Calculations on a neutral missing fluorine atom (site 1 of 3) in monoclinic ZnLaF$_{5}$ (space group C2/c) (28-atom supercell) with r2SCAN+rVV10 yield a total magnetic moment per cell of 1 μ_B and a largest on-site spin moment of 0.053 μ_B.

Calculations on a zinc-for-lithium substitution in rhombohedral lithium hexafluorotantalate (space group R$\bar{3}$) (site fraction 1/4) with r2SCAN yield a total magnetic moment per cell of 1 μ_B and a largest on-site spin moment of 0.267 μ_B.

With r2SCAN, we obtain for Sb substituting for S (site 3 of 3) in W2Mo2S3Te5 (space group P3m1) (1 in 12) (remark: doubtful: the moment doesn't fit the electron count, so bands are partly filled on this k-mesh) a total magnetic moment per cell of 0.779 μ_B and a largest on-site spin moment of 0.086 μ_B.

Calculations on an antimony-for-sulfur substitution (site 1 of 3) in orthorhombic lithium thiophosphate (space group Pmn2$_{1}$) (site fraction 1/16) with r2SCAN+rVV10 yield a total magnetic moment per cell of 1 μ_B and a largest on-site spin moment of 0.337 μ_B.